| formula | symmetry | method | remark | result |
|---|---|---|---|---|
| CaMnOS | No. 36 | HSE06 | not the ground state | lattice constant a 3.784 Å; lattice constant b 13.58 Å; lattice constant c 5.792 Å |
| BeIn2SiN4 | I-42m | EV93 | - | hole mass (harmonic mean over directions) 0.457 m_e |